amorphous indium gallium zinc oxide with an atomic ratio of In:Ga:Zn = 1:1:2, O atom (bonded to 3 In; 3.25 Å from the defect) at interstitial H (charge +1; as a hydroxyl; nearest metals Zn at 2.4 Å, Zn at 2.4 Å, Zn at 2.5 Å, In at 2.7 Å and Zn at 2.8 Å) by r²SCAN (remark: not checked against measurements; a learned potential made the glass; includes a lasting rearrangement of the glass; without the cell's charged background, about 0.2 eV higher per unit of positive charge; with the core hole its sign may differ) => initial-state oxygen 1s core-electron binding energy minus its mean value in the film without defects -0.52 eV, ΔE_B(O 1s, initial state) with respect to the same site in the defect-free cell 0.02 eV
a-InGaO (In:Ga = 3:1), O atom (bonded to 4 In; 2.72 Å from the defect) at an O vacancy holding one H (charge -1; as H on metal; the missing O was bonded to 4 In; nearest metals In at 2.0 Å, In at 2.3 Å, In at 2.3 Å, In at 2.3 Å and In at 3.6 Å) by r²SCAN (remark: not checked against measurements; a learned potential made the glass; it may ionize in a larger cell; metals trap two of the electrons, and in HSE06 such forms are almost never as stable as charge +1; without the cell's charged background, about 0.2 eV higher per unit of positive charge; with the core hole its sign may differ) => initial-state oxygen 1s core-electron binding energy minus its mean value in the film without defects 0.58 eV, ΔE_B(O 1s, initial state) with respect to the same site in the defect-free cell 0.29 eV
amorphous indium gallium zinc oxide with an atomic ratio of In:Ga:Zn = 2:1:2, O atom (bonded to 1 In, 2 Ga and 1 Zn; 2.91 Å from the defect) at an O vacancy with one H 3.5 Å away (charge -1; as H on metal; the missing O was bonded to 1 In, 1 Ga and 1 Zn; the metals nearest to the vacant site are Zn at 1.7 Å, In at 1.9 Å, In at 2.4 Å, Zn at 3.3 Å and In at 3.4 Å) by r²SCAN (remark: not checked against measurements; a learned potential made the glass; it may ionize in a larger cell; metals trap two of the electrons, and in HSE06 such forms are almost never as stable as charge +1; without the cell's charged background, about 0.2 eV higher per unit of positive charge; with the core hole its sign may differ) => initial-state oxygen 1s core-electron binding energy minus its mean value in the film without defects 0.88 eV, ΔE_B(O 1s, initial state) with respect to the same site in the defect-free cell 0.04 eV
a-GaZnO (Ga:Zn = 1:5), O atom (bonded to 2 Ga and 1 Zn; 2.55 Å from the defect) at an O vacancy with one H 2.5 Å away (charge -1; as H on metal; the missing O was bonded to 1 Ga and 3 Zn; the metals nearest to the vacant site are Ga at 1.6 Å, Zn at 1.6 Å, Zn at 1.7 Å, Zn at 2.5 Å and Ga at 3.2 Å) by r²SCAN (remark: not checked against measurements; a learned potential made the glass; metals trap two of the electrons, and in HSE06 such forms are almost never as stable as charge +1; without the cell's charged background, about 0.2 eV higher per unit of positive charge; with the core hole its sign may differ) => initial-state oxygen 1s core-electron binding energy minus its mean value in the film without defects -0.48 eV, ΔE_B(O 1s, initial state) with respect to the same site in the defect-free cell -0.61 eV
amorphous In-Zn oxide (In:Zn = 1:2), O atom (bonded to 2 In and 2 Zn; 2.60 Å from the defect) at an O vacancy with two H 4.1 and 4.2 Å away (charge 0; as two H on metals; the missing O was bonded to 4 In; the metals nearest to the vacant site are In at 2.3 Å, In at 2.6 Å, In at 2.6 Å, In at 2.8 Å and Zn at 3.0 Å) by r²SCAN (remark: not checked against measurements; a learned potential made the glass; with the core hole its sign may differ) => initial-state oxygen 1s core-electron binding energy minus its mean value in the film without defects 0.43 eV, ΔE_B(O 1s, initial state) with respect to the same site in the defect-free cell -0.33 eV
amorphous indium gallium zinc oxide with an atomic ratio of In:Ga:Zn = 1:1:4, O atom (bonded to 2 Ga and 2 Zn; 2.59 Å from the defect) at interstitial H (charge -1; as a hydroxyl; nearest metals Ga at 2.4 Å, Ga at 2.6 Å, Ga at 2.6 Å, Zn at 2.7 Å and Zn at 2.8 Å) by r²SCAN (remark: not checked against measurements; a learned potential made the glass; it may ionize in a larger cell; metals trap two of the electrons, and in HSE06 such forms are almost never as stable as charge +1; includes a lasting rearrangement of the glass; without the cell's charged background, about 0.2 eV higher per unit of positive charge; with the core hole its sign may differ) => initial-state oxygen 1s core-electron binding energy minus its mean value in the film without defects 0.45 eV, ΔE_B(O 1s, initial state) with respect to the same site in the defect-free cell 0.52 eV
a-GaZnO (Ga:Zn = 2:1), O atom (bonded to 3 Ga; 2.47 Å from the defect) at interstitial H (charge -1; as H on metal; nearest metals Ga at 1.6 Å, Zn at 1.8 Å, Ga at 2.9 Å, Ga at 3.2 Å and Zn at 3.2 Å) by r²SCAN (remark: not checked against measurements; a learned potential made the glass; usually not the lowest form at this charge; without the cell's charged background, about 0.2 eV higher per unit of positive charge; with the core hole its sign may differ) => initial-state oxygen 1s core-electron binding energy minus its mean value in the film without defects -0.30 eV, ΔE_B(O 1s, initial state) with respect to the same site in the defect-free cell -0.66 eV
a-InGaO (In:Ga = 1:2), O atom (neighbours Ga at 1.84 Å (which has 5 O), Ga at 1.85 Å (4 O), In at 2.15 Å (6 O)), quenched sample no. 7, free of defects by r²SCAN (remark: not checked against measurements; a learned potential made the glass) => initial-state oxygen 1s core-electron binding energy minus its mean value in the film without defects -0.01 eV
amorphous indium gallium zinc oxide with an atomic ratio of In:Ga:Zn = 3:2:1, O atom (bonded to 1 In, 1 Ga and 2 Zn; 2.81 Å from the defect) at an O vacancy with one H 2.8 Å away (charge -1; as H on metal; the missing O was bonded to 4 In; the metals nearest to the vacant site are In at 1.7 Å, In at 2.0 Å, In at 2.2 Å, In at 2.4 Å and Ga at 3.4 Å) by r²SCAN (remark: not checked against measurements; a learned potential made the glass; it may ionize in a larger cell; metals trap two of the electrons, and in HSE06 such forms are almost never as stable as charge +1; without the cell's charged background, about 0.2 eV higher per unit of positive charge; with the core hole its sign may differ) => initial-state oxygen 1s core-electron binding energy minus its mean value in the film without defects -0.12 eV, ΔE_B(O 1s, initial state) with respect to the same site in the defect-free cell -0.33 eV
amorphous indium gallium zinc oxide with an atomic ratio of In:Ga:Zn = 3:1:2, O atom (bonded to 3 In and 1 Zn; 3.87 Å from the defect) at interstitial H (charge -1; as a hydroxyl; nearest metals Ga at 2.4 Å, Ga at 2.5 Å, In at 2.6 Å, In at 2.7 Å and Zn at 3.2 Å) by r²SCAN (remark: not checked against measurements; a learned potential made the glass; it may ionize in a larger cell; metals trap two of the electrons, and in HSE06 such forms are almost never as stable as charge +1; without the cell's charged background, about 0.2 eV higher per unit of positive charge; with the core hole its sign may differ) => initial-state oxygen 1s core-electron binding energy minus its mean value in the film without defects -0.26 eV, ΔE_B(O 1s, initial state) with respect to the same site in the defect-free cell -0.10 eV
amorphous indium gallium zinc oxide with an atomic ratio of In:Ga:Zn = 2:1:3, O atom (bonded to 3 In and 1 Zn; 2.99 Å from the defect) at interstitial H (charge +1; as a hydroxyl; nearest metals In at 2.5 Å, In at 2.7 Å, In at 2.8 Å, Zn at 2.9 Å and Zn at 3.1 Å) by r²SCAN (remark: not checked against measurements; a learned potential made the glass; without the cell's charged background, about 0.2 eV higher per unit of positive charge; with the core hole its sign may differ) => initial-state oxygen 1s core-electron binding energy minus its mean value in the film without defects 0.18 eV, ΔE_B(O 1s, initial state) with respect to the same site in the defect-free cell 0.24 eV
a-InZnO (In:Zn = 5:1), O atom (bonded to 2 In and 2 Zn; 2.90 Å from the defect) at interstitial H (charge -1; as a hydroxyl; nearest metals Zn at 2.2 Å, In at 2.4 Å, In at 2.5 Å, In at 2.7 Å and In at 3.1 Å) by r²SCAN (remark: not checked against measurements; a learned potential made the glass; the structure isn't a minimum in HSE06; it may ionize in a larger cell; metals trap two of the electrons, and in HSE06 such forms are almost never as stable as charge +1; includes a lasting rearrangement of the glass; without the cell's charged background, about 0.2 eV higher per unit of positive charge; with the core hole its sign may differ) => initial-state oxygen 1s core-electron binding energy minus its mean value in the film without defects 0.17 eV, ΔE_B(O 1s, initial state) with respect to the same site in the defect-free cell 0.34 eV
amorphous InGaZnO4 of low density (4.75 g/cm³), O atom (neighbours In at 2.08 Å (which has 4 O), In at 2.09 Å (5 O), In at 2.13 Å (3 O); 2.43 Å from the defect) at an O vacancy (charge 0; the missing O was bonded to 2 In and 1 Ga; nearest metals In at 1.5 Å, Ga at 1.7 Å, Zn at 2.5 Å, In at 2.7 Å and Ga at 3.0 Å) by r²SCAN (remark: not checked against measurements; a learned potential made the glass; includes a lasting rearrangement of the glass; with the core hole its sign may differ) => initial-state oxygen 1s core-electron binding energy minus its mean value in the film without defects 0.21 eV, ΔE_B(O 1s, initial state) with respect to the same site in the defect-free cell 0.42 eV
amorphous indium gallium zinc oxide with an atomic ratio of In:Ga:Zn = 1:4:1, O atom (bonded to 1 In and 2 Ga; 3.73 Å from the defect) at interstitial H (charge -1; as a hydroxyl; nearest metals Ga at 2.4 Å, Zn at 2.5 Å, Ga at 2.8 Å, In at 2.8 Å and Zn at 3.0 Å) by r²SCAN (remark: not checked against measurements; a learned potential made the glass; metals trap two of the electrons, and in HSE06 such forms are almost never as stable as charge +1; without the cell's charged background, about 0.2 eV higher per unit of positive charge; with the core hole its sign may differ) => initial-state oxygen 1s core-electron binding energy minus its mean value in the film without defects 0.16 eV, ΔE_B(O 1s, initial state) with respect to the same site in the defect-free cell -0.14 eV
amorphous Ga-Zn oxide (Ga:Zn = 5:1), O atom (bonded to 2 Ga and 1 Zn; 2.60 Å from the defect) at an O vacancy (charge +2; the missing O was bonded to 2 Ga and 1 Zn; nearest metals Zn at 2.1 Å, Ga at 2.4 Å, Ga at 2.6 Å, Ga at 2.9 Å and Ga at 3.2 Å) by r²SCAN (remark: not checked against measurements; a learned potential made the glass; without the cell's charged background, about 0.2 eV higher per unit of positive charge; with the core hole its sign may differ) => initial-state oxygen 1s core-electron binding energy minus its mean value in the film without defects 0.46 eV, ΔE_B(O 1s, initial state) with respect to the same site in the defect-free cell 0.52 eV
amorphous In-Zn oxide (In:Zn = 1:3), O atom (bonded to 4 Zn; 3.17 Å from the defect) at an O vacancy holding one H (charge -1; as H on metal; the missing O was bonded to 3 In and 1 Zn; nearest metals Zn at 1.8 Å, In at 1.9 Å, Zn at 2.0 Å, In at 2.8 Å and In at 3.7 Å) by r²SCAN (remark: not checked against measurements; a learned potential made the glass; it may ionize in a larger cell; metals trap two of the electrons, and in HSE06 such forms are almost never as stable as charge +1; includes a lasting rearrangement of the glass; without the cell's charged background, about 0.2 eV higher per unit of positive charge; with the core hole its sign may differ) => initial-state oxygen 1s core-electron binding energy minus its mean value in the film without defects 0.01 eV, ΔE_B(O 1s, initial state) with respect to the same site in the defect-free cell 0.15 eV
amorphous indium gallium zinc oxide with an atomic ratio of In:Ga:Zn = 2:3:1, O atom (bonded to 2 Ga and 1 Zn; 1.67 Å from the defect) at interstitial H (charge +1; as a hydroxyl; nearest metals Ga at 2.4 Å, Ga at 2.5 Å, Ga at 2.6 Å, In at 2.8 Å and Zn at 2.8 Å) by r²SCAN (remark: not checked against measurements; a learned potential made the glass; without the cell's charged background, about 0.2 eV higher per unit of positive charge; with the core hole its sign may differ) => initial-state oxygen 1s core-electron binding energy minus its mean value in the film without defects 0.19 eV, ΔE_B(O 1s, initial state) with respect to the same site in the defect-free cell 0.23 eV
amorphous Ga-Zn oxide (Ga:Zn = 1:1), O atom (bonded to 1 Ga and 2 Zn; 3.15 Å from the defect) at an O vacancy holding two H (charge 0; as two H on metals; the missing O was bonded to 1 Ga and 2 Zn; nearest metals Ga at 1.8 Å, Zn at 2.0 Å, Zn at 2.1 Å, Zn at 2.8 Å and Zn at 3.7 Å) by r²SCAN (remark: not checked against measurements; a learned potential made the glass; with the core hole its sign may differ) => initial-state oxygen 1s core-electron binding energy minus its mean value in the film without defects -0.61 eV, ΔE_B(O 1s, initial state) with respect to the same site in the defect-free cell 0.34 eV
amorphous In-Ga-Zn oxide (In:Ga:Zn = 1:3:6), O atom (neighbours Zn at 1.93 Å (which has 2 O), Zn at 1.95 Å (4 O), Zn at 1.98 Å (4 O), Zn at 2.04 Å (4 O); 2.88 Å from the defect) at an O vacancy holding one H (charge -1; as H on metal; the missing O was bonded to 1 Ga and 3 Zn; nearest metals Zn at 1.5 Å, Ga at 1.7 Å, Zn at 2.0 Å, Zn at 2.3 Å and Ga at 3.4 Å) by r²SCAN (remark: not checked against measurements; a learned potential made the glass; metals trap two of the electrons, and in HSE06 such forms are almost never as stable as charge +1; without the cell's charged background, about 0.2 eV higher per unit of positive charge; with the core hole its sign may differ) => initial-state oxygen 1s core-electron binding energy minus its mean value in the film without defects -0.76 eV, ΔE_B(O 1s, initial state) with respect to the same site in the defect-free cell -0.60 eV
amorphous indium gallium zinc oxide with an atomic ratio of In:Ga:Zn = 1:3:2, O atom (bonded to 2 Ga and 1 Zn; 3.64 Å from the defect) at an O vacancy with one H 2.2 Å away (charge -1; as H on metal; the missing O was bonded to 3 Ga; the metals nearest to the vacant site are Ga at 1.6 Å, Ga at 1.6 Å, Ga at 2.5 Å, Ga at 3.2 Å and Ga at 3.3 Å) by r²SCAN (remark: not checked against measurements; a learned potential made the glass; metals trap two of the electrons, and in HSE06 such forms are almost never as stable as charge +1; without the cell's charged background, about 0.2 eV higher per unit of positive charge; with the core hole its sign may differ) => initial-state oxygen 1s core-electron binding energy minus its mean value in the film without defects -0.20 eV, ΔE_B(O 1s, initial state) with respect to the same site in the defect-free cell -0.17 eV